Calculated properties

We ran r2SCAN+U on BaY2NiO5 in Immm and found that its ΔH_f is -3.13 eV atom⁻¹.
When Fe7Al in Im-3m is calculated with r2SCAN meta-GGA, the maximum on-site magnetic moment is 2.75 μ_B, the μ_0M_s is 2.19 T and the magnitude of the spin polarization at the Fermi level is 18 %.
We ran G₀W₀@r2SCAN on KBaGaTe5 in I4/mcm (start: r²SCAN) and found that its smallest direct quasiparticle gap from G0W0 on top of r2SCAN is 0.95 eV and its difference between the direct and fundamental band gaps (G0W0 from r2SCAN) is 0.00 eV.
We ran r2SCAN meta-GGA on Li4GeS4 in I-42m and found that its magnetic moment is 0.00 Bohr magnetons per atom.
When YPt2Si in Cmcm is calculated with r2SCAN meta-GGA, the ΔH_f is -1.23 eV atom⁻¹.
When Rb2PdTeO5 in Imma is calculated with r2SCAN meta-GGA, the shear modulus of elasticity is 49 GPa and the Young's modulus is 124 GPa.
We ran r2SCAN+rVV10 on Na3SmBr6 in R-3 (remark: 4f moments left out) and found that its magnetic moment is 0.00 Bohr magnetons per atom.
When YCuTe2 in Pnma is calculated with HSE06 hybrid DFT, the calculated smallest valence-to-conduction band separation at the same k-point is 1.21 eV.
When AgTaCl7 in Imma is calculated with r2SCAN+rVV10, the ΔH_f is -1.09 eV atom⁻¹.
We ran r2SCANh on Mg4TiSiO8 in Pmn2_1 and found that its mean atomic volume is 10.7 Å3/atom.
We ran r2SCAN+rVV10 on TaO2F in Cmcm and found that its crystal density is 7.74 g cm⁻³, its energy above the convex hull of competing phases is 62 meV per atom and its cohesive energy (E_coh) is 6.94 eV atom⁻¹.
We ran r2SCAN+D4 on Sb4Se3S3 in Pmc2_1 and found that its crystal density is 5.21 g cm⁻³ and its energy above the convex hull of competing phases is 8 meV per atom.
When Fe5Sn3 in Cmcm is calculated with r2SCAN meta-GGA, the magnetic moment is 1.53 Bohr magnetons per atom.
When DyNiB4 in Imma is calculated with DFT (PBE), the ΔH_f is -0.52 eV atom⁻¹.
We ran r2SCAN meta-GGA on SrThO3 in Pnma and found that its electronic contribution to the dielectric constant from r2SCAN is 3.84.
When MnCoGe in P4/nmm is calculated with DFT (PBE), the ΔH_f is -0.13 eV atom⁻¹.